Within harmonic transition-state theory on optB88-vdW//rev-vdW-DF2, Ru(CH$_3$C(O)CHC(CH$_2$)O)* → Ru* + CH$_3$C(O)CHC(CH$_2$)O* on Ru(0001) (remark: the same calculation in rev-vdW-DF2 missed its lab check on barriers) is found to have a log10 of the forward rate constant in s⁻¹ (200 °C) of 7.1, a log10 of the forward rate constant in s⁻¹ (300 °C) of 8.0, a log10 of the forward rate constant in s⁻¹ (400 °C) of 8.7 and a log10 of the backward rate constant in s⁻¹ (300 °C, per site at unit coverages) of 9.0.
the reaction H2* + O* → OH* + H* on Mo(111) was studied in harmonic transition-state theory on optB88-vdW//rev-vdW-DF2 (remark: the same calculation in rev-vdW-DF2 missed its lab check on barriers), where its log10 of the forward rate constant in s⁻¹ (200 °C, per site at unit coverages) equals 8.1, its log10 of the forward rate constant in s⁻¹ (300 °C, per site at unit coverages) equals 8.8, its log10 of the forward rate constant in s⁻¹ (400 °C, per site at unit coverages) equals 9.4 and its log10 of the backward rate constant in s⁻¹ (300 °C, per site at unit coverages) equals 6.9.